C13H14ClN3O3 (space group P-1) by r²SCAN+rVV10 -> E<sub>form</sub> -0.2 eV per atom
rhombohedral Y<sub>8</sub>Sb<sub>3</sub>AsTe<sub>4</sub> (space group R-3m, #166) by r²SCAN+rVV10 -> E<sub>form</sub> -1.6 eV per atom
monoclinic Sn<sub>4</sub>As<sub>6</sub>P (space group Cc, #9) by r²SCAN+rVV10 -> E<sub>form</sub> 0.0 eV per atom
hexagonal Rb<sub>5</sub>CuP<sub>2</sub> (space group P6<sub>3</sub>/mmc, #194) by r²SCAN+rVV10 -> E<sub>form</sub> -0.4 eV per atom
trigonal Tl<sub>6</sub>PuBr<sub>8</sub> (space group P-31m, #162) by r²SCAN+U -> E<sub>form</sub> -1.1 eV per atom
monoclinic Ag<sub>3</sub>ZnF<sub>8</sub> (space group Cm, #8) by r²SCAN -> E<sub>form</sub> -1.6 eV per atom
cubic Sr<sub>2</sub>FeHfO<sub>6</sub> (space group Fm-3m, #225) by r²SCAN+U -> E<sub>form</sub> -2.9 eV per atom
rhombohedral Ca<sub>3</sub>CrTa<sub>3</sub>N<sub>8</sub> (space group R-3m, #166) by r²SCAN -> E<sub>form</sub> -1.3 eV per atom
Mg2ZnIn (space group I4/mmm) by r²SCAN -> E<sub>form</sub> -0.1 eV per atom
rhombohedral SrLa<sub>2</sub>Co (space group R-3m, #166) by r²SCAN -> E<sub>form</sub> 0.1 eV per atom
monoclinic Na<sub>2</sub>GeS<sub>3</sub> (space group P2<sub>1</sub>/c, #14) by r²SCAN -> E<sub>form</sub> -1.0 eV per atom
tetragonal La<sub>2</sub>Co<sub>2</sub>GeSi (space group P4mm, #99) by r²SCAN -> E<sub>form</sub> -0.6 eV per atom
monoclinic TlDyP<sub>2</sub>Se<sub>6</sub> (space group P2<sub>1</sub>, #4) by r²SCAN+rVV10 -> E<sub>form</sub> -0.8 eV per atom
HfPdAg (space group P4/nmm) by r²SCAN -> E<sub>form</sub> -0.5 eV per atom
AgZnInF6 (space group P-31c) by r²SCAN -> E<sub>form</sub> -2.3 eV per atom
monoclinic Sr<sub>8</sub>Mn<sub>2</sub>PtN<sub>8</sub> (space group C2/m, #12) by r²SCAN -> E<sub>form</sub> -0.9 eV per atom
Ba3MgZn7 (space group Cmcm) by r²SCAN -> E<sub>form</sub> -0.2 eV per atom
Nb4Co2C (space group Fd-3m) by r²SCAN -> E<sub>form</sub> -0.3 eV per atom
rhombohedral Sc<sub>2</sub>BiTe (space group R3m, #160) by r²SCAN+rVV10 -> E<sub>form</sub> -1.0 eV per atom
orthorhombic Zn<sub>5</sub>GaAl<sub>2</sub> (space group Pbam, #55) by r²SCAN -> E<sub>form</sub> 0.1 eV per atom
cubic HfRhPdGa (space group F-43m, #216) by r²SCAN -> E<sub>form</sub> -0.8 eV per atom
triclinic C<sub>22</sub>H<sub>18</sub>CuN<sub>2</sub>O<sub>18</sub>Yb<sub>2</sub> (space group P-1, #2) by r²SCAN+rVV10 -> E<sub>form</sub> -0.8 eV per atom
Fr2Pb2S3 (space group I213) by r²SCAN+rVV10 -> E<sub>form</sub> -0.9 eV per atom
orthorhombic C<sub>2</sub>H<sub>3</sub>N<sub>5</sub>O<sub>2</sub> (space group P2<sub>1</sub>2<sub>1</sub>2<sub>1</sub>, #19) by r²SCAN+rVV10 -> E<sub>form</sub> 0.0 eV per atom
rhombohedral Tl<sub>2</sub>SrCr<sub>2</sub>O<sub>8</sub> (space group R-3m, #166) by r²SCAN -> E<sub>form</sub> -2.0 eV per atom
monoclinic Hg(NO<sub>3</sub>)(OH) (space group P2<sub>1</sub>/c, #14) by r²SCAN+rVV10 -> E<sub>form</sub> -0.6 eV per atom
monoclinic Li<sub>2</sub>Pb<sub>3</sub>Se<sub>4</sub> (space group C2/m, #12) by r²SCAN+rVV10 -> E<sub>form</sub> -0.9 eV per atom
monoclinic K<sub>2</sub>U<sub>2</sub>MoO<sub>10</sub> (space group P2<sub>1</sub>/c, #14) by r²SCAN -> E<sub>form</sub> -2.8 eV per atom
orthorhombic Pt<sub>2</sub>B (space group Pnnm, #58) by r²SCAN -> E<sub>form</sub> -0.3 eV per atom
monoclinic Mg<sub>2</sub>HfTaN<sub>4</sub> (space group P2/m, #10) by r²SCAN -> E<sub>form</sub> -1.5 eV per atom
trigonal HgAlTeBr (space group P3m1, #156) by r²SCAN+rVV10 -> E<sub>form</sub> -0.6 eV per atom
orthorhombic Ba<sub>2</sub>InSi (space group Amm2, #38) by r²SCAN -> E<sub>form</sub> -0.5 eV per atom